ωB97X-D3(BJ) predicts that gaseous Ag(Me-amd) (name: (N,N'-dimethylacetamidinato)silver) has a zero point energy (ZPE) of 3.562 eV.
r²SCAN predicts that Ti substituting for Nb at the unstable stacking fault for 1/2[1-11] slip on (110) in niobium (No. 229) (remark: not checked against measurements) has a segregation energy at the site closest to the fault plane (negative = bound) of -0.103 eV and a Δγ per 1% of sites (dilute random solution estimate) of -5.6 mJ/m².
r²SCAN+rVV10 gives NH3 on the 2×1 reconstructed Si(100) surface terminated by one Br per dimer atom (non-dissociative adsorption, θ = 0.85 nm⁻²) a shortest nonbonded N···Br distance between adsorbate N and surface Br of 3.40 Å and a largest-magnitude change in N-H bond length on adsorption (signed) of 0.001 Å.
PBEsol on r²SCAN geometries predicts that Ru on Ta's site in amorphous Ta50C25N25 (mean over sites) (remark: not checked against measurements; a learned potential made the glass) has a site-substitution energy against elemental bulk Ru and Ta of 1.33 eV.
transition-state theory on ωB97M-V//r²SCAN+rVV10 gives the reaction C3H9Si* + NH3 → C3H11NSi + H* at a full inhibitor layer of (dimethylamino)trimethylsilane (bound by SiMe3(NMe2) + H* → SiC3H9* + C2H7N; 2.8 per nm²) on amorphous SiO2 with 4.1 OH per 100 Å² of surface (at a gas pressure of 10 Pa, in a 1.45 nm² simulation cell) (remark: r2SCAN+rVV10 missed its lab check on layers' densities and losses; one patch of a glass that a learned potential made; the loss may only thin the layer; the slab has a lower form) a log10 of the net rate per site in s⁻¹ at 150 °C, ignoring competing reactions of -12.2, a log10 of the net rate per site in s⁻¹ at 250 °C, ignoring competing reactions of -9.9, a log10 of the net rate per site in s⁻¹ at 350 °C, ignoring competing reactions of -8.3 and a log10 of the net rate per site in s⁻¹ at 450 °C, ignoring competing reactions of -7.1.
B2GP-PLYP-D3(BJ)//ωB97X-D3(BJ) gives the gas-phase DEA reaction SeBr2 + e⁻ → SeBr + Br⁻ (remark: not checked against measurements) a thermodynamic energy threshold E_thr at 0 K of -1.28 eV.
r²SCAN ΔSCF on r²SCAN+rVV10 geometries predicts that a Sn atom (in ClSn; bonded to Cl, and to Ni of the surface) of reacted SnCl4 (split into Cl3Sn (on Al and Ni) and Cl (on Al and Ni)) on clean (110) surface of NiAl (surface concentration Γ = 1.08 nm⁻²) (remark: not checked against measurements; other products may be lower) has a ΔEB(Sn 3d5/2) relative to Sn bound to 4 Cl in SnCl4(g), with the adsorbate-free work function φ added to the Fermi-referenced EB of -4.49 eV, an initial-state Sn 3d5/2 binding energy shift (vs. Sn bound to 4 Cl in gaseous SnCl4, work function of the adsorbate-free surface added) of -1.69 eV and a screening contribution to the Sn 3d5/2 binding energy shift with respect to Sn bound to 4 Cl in gaseous SnCl4, with the work function of the adsorbate-free surface added of -2.80 eV.
PBEsol predicts that antipolar orthorhombic (Pbca) ZrO2 with Al on 12.5% of the cation sites, Ge on 6.25% of the cation sites and compensating vacancies on 3.12% of the O sites (stress-free, one quasi-random Zr26Al4Ge2O62 cell) (remark: not checked against measurements; the polar phase is strongly distorted) has a ΔE vs. Pca2_1 of -9.6 meV per formula unit.
ωB97M-V//ωB97X-D3(BJ) gives the gas-phase dissociation tBuNH2⁺ → (CH3)2CNH2 + CH3⁺ (parent molecule: tert-butylamine) (remark: not checked against measurements) a ΔE_diss(0 K) of 4.65 eV.
a mean-field microkinetic model on optB88-vdW//rev-vdW-DF2 (worse than guessing on published processes) gives molybdenum thermal ALD on the Mo(110) surface by alternating MoOCl3 and HCOOH pulses (doses: 10 Pa for 2 s then 100 Pa for 10 s, with 5 s purges) (remark: this model missed its lab check; saturation is unsure, as dense layers rebuild the surface; no growth of Mo, with solid MoO2 favoured; that may be false, as this functional puts deposition too far uphill) a net GPC (Mo, 300 °C) of 0.00 atoms/nm² and a net GPC (Mo, 400 °C) of 0.00 atoms/nm².
r²SCAN predicts that InGaZnO4 (R3m) with Ca on 25% of the Zn sites (3.1×10²¹ cm⁻³) (crystal with Ga and Zn in separate layers, periodic array of neutral dopants, at the undoped r2SCAN lattice, site symmetry 3m) (remark: not checked against measurements) has a mean bond distance between the calcium atom and its first neighbours of 2.167 Å, a smallest first-neighbour distance around calcium of 2.161 Å, a maximum nearest-neighbour distance of Ca of 2.169 Å, an off-site displacement of the calcium atom of 0.00 Å and a mean bond distance between the atom to be replaced and its first neighbours in the perfect host crystal of 1.987 Å.
PBEsol ΔSCF on r²SCAN geometries predicts that the F-vacancy pair (F_{C}–V_{Si}) in 4H-silicon carbide (4H polytype, charge -1, on the Si site with 4 C at 1.88 to 1.89 Å and the C site with 4 Si at 1.88 to 1.90 Å, atom: F with 3 Si at 1.91 to 2.36 Å, part of the defect) (remark: such values missed their lab check, which had only other elements; less sure, as charge may have moved towards the hole) has a F 1s BE shift referenced to the fluorine-on-carbon defect with charge +1 of -0.57 eV.
r²SCAN+rVV10 gives the reaction 1/2 F2(g) → F(surface) on initially bare Si0.5Ge0.5(100), with buckled dimers (p(2×2)), after adsorbing 6.5 F per nm² (1.23 nm² cell) (remark: this method missed its lab check on metals; a rebuilt layer, which a real surface needn't reach; one random arrangement of the alloy) a mean energy of reaction for building up this coverage from zero of -4.50 eV and a mean ΔE_rxn from 4.9 nm⁻² up to this coverage of -4.54 eV.
r²SCAN+rVV10 predicts that a single C atom on a freestanding h-BN monolayer with one B vacancy (activated complex for permeation) has a perpendicular distance to the sheet mid-plane of 0.00 Å, a net Bader charge of carbon of 1.29 e, a magnetic moment in the PAW sphere of C of 0.40 μB, a closest C···N contact distance between guest and sheet of 1.41 Å, a largest atomic shift in the 2D host lattice of 0.35 Å and a strain energy of the sheet of 0.80 eV.
r²SCAN gives an In atom (neighbours O at 2.08, 2.11, 2.15, 2.19 and 2.44 Å; nearest metal Ga at 3.15 Å; 4.59 Å from the defect) at an O vacancy (charge +1; the missing O was bonded to 4 Ga; nearest metals Ga at 1.9 Å, Ga at 2.1 Å, Ga at 2.4 Å, Ga at 2.4 Å and Ga at 3.2 Å) in amorphous In-Ga oxide (In:Ga = 1:5) (remark: a learned potential made the glass; this form is never the stable one in HSE06) a s contribution to the local spin moment in the PAW sphere of 0.008 electrons, a np↑ − np↓ within the atomic PAW sphere of 0.003 electrons and a d-orbital spin population in the atom's PAW sphere of 0.001 electrons.
transition-state theory on r²SCAN+rVV10 predicts that the reaction C2H3O2* + H2O → AcOH + OH* at a full inhibitor layer of acetic acid (bound by AcOH → C2H3O2* + ½ H2; 6.7 per nm²) on clean (111) surface of copper (at a gas pressure of 10 Pa, in a 1.48 nm² simulation cell) (remark: this method missed its lab check on layers' densities and losses) has a log kb (base 10, backward reaction, s⁻¹) at 250 °C of 8.9, an activation energy from the local Arrhenius slope for gaseous product desorption at 250 °C of 1.07 eV, a log₁₀ of the Arrhenius prefactor for desorption of the gaseous reaction product, in s⁻¹, at 250 °C of 18.9, a log10 k_des (k_des in s⁻¹) for the gaseous product at 250 °C of 8.6 and a log10 of the reaction probability per surface collision at 250 °C of -4.8.
r²SCAN with half a core hole gives an O atom (neighbours Ga at 1.81 Å (which has 4 O), In at 2.12 Å (6 O), In at 2.32 Å (6 O)) in amorphous InGaZnO4 (a-InGaZnO4) (defect-free, melt-quenched sample 5, broadened by 1 eV, energy scale aligned to the experimental peak of ZnO) (remark: not checked against measurements; a learned potential made the glass) a X-ray absorption cross-section σ at O K-edge peak 1 of 3 of 0.91 Mb, a σ_peak (O K-edge, 2nd of 3 peaks) of 1.04 Mb and a σ_peak (O K-edge XAS, peak 3 of 3) of 0.50 Mb.
r²SCAN+rVV10 predicts that Y in place of Hf at the 180° domain wall on (010) in polar orthorhombic (Pca21) Hf0.5Zr0.5O2 (with the tetragonal pattern kept and the polar layers in register, cations ordered in planes that alternate along c, charge -1, defect at (0, 0, 0) of the non-polar parent's cell, one defect per 53 Å² of wall, wall moving with oxygen staying in its cation tetrahedron) (remark: not checked against measurements; uncorrected for its images' field, which can attract the wall) has an overall energy barrier for the domain wall to pass the defect, easier direction of 0.314 eV and a highest overall energy barrier for domain-wall motion past the defect in the harder direction of 0.425 eV.
PBE0-D3(BJ) gives gaseous [Sb(OEt)3]2 a magnitude of the dipole moment of 1.24 D, an E(HOMO) of -7.02 eV, a calculated HOMO-LUMO energy gap of 6.47 eV, an E_ZPE of 1111.7 kJ mol⁻¹, an absolute entropy at 298 K (standard state) of 790 J/(mol K) and a harmonic wavenumber of the most intense infrared absorption of 512 cm⁻¹.
r²SCAN predicts that an O atom (bonded to 4 Zn; 3.53 Å from the defect) at an O vacancy holding two H (charge +2; as one H on metal and a hydroxyl; the missing O was bonded to 1 In and 3 Zn; nearest metals Zn at 1.9 Å, Zn at 1.9 Å, In at 2.4 Å, Zn at 2.5 Å and Zn at 3.0 Å) in amorphous oxide of In and Zn in the atomic ratio 1:3 (remark: such values missed their lab check; a learned potential made the glass) has a ¹⁷O quadrupolar coupling constant C_Q of -1.49 MHz and an asymmetry parameter η of the electric field gradient tensor of 0.77.
rev-vdW-DF2 gives Al(CH3CH(CH2)CH3)(acac) adsorbed on Al/Ir-terminated IrAl(110) (acac: acetylacetonate) a q_ads (Bader) of -0.48 e, a ΔΦ_ads at an area of 1.79 nm² per adsorbate of -0.50 eV and a highest unscaled harmonic adsorbate frequency ω_max of 3030 cm⁻¹.
LDA gives Hf0.5Zr0.5O2:Be (Pca2₁, 3.12% cation-site substitution, 1.56% of O sites vacant for charge balance) (single-domain (111) epitaxial film at -2% in-plane biaxial strain, single Zr16Hf15BeO63 SQS, 1 ∥ long axis, 3 ∥ polarization defined relative to the fluorite phase) (remark: not checked against measurements) a piezoelectric stress coefficient e33 of -1.94 C/m2, a piezoelectric stress coefficient e31 of -0.93 C/m2, a piezoelectric stress coefficient e32 of -1.60 C/m2, a piezoelectric stress coefficient e15 of -0.11 C/m2 and a piezoelectric stress coefficient e24 of 0.75 C/m2.
HSE06-D3(BJ) on r²SCAN+rVV10 geometries gives a 0°-aligned HfS2-on-ZrS2 heterobilayer in the AbC AbC registry (stacking listed bottom to top, anions in uppercase, layers strained to a common in-plane lattice constant) (remark: not checked against measurements) a potential step (top vacuum minus bottom vacuum) of 19.0 mV.
ωB97X-D3(BJ) predicts that gaseous GaOF (name: fluorooxogallium) has a zero point energy (ZPE) of 0.129 eV.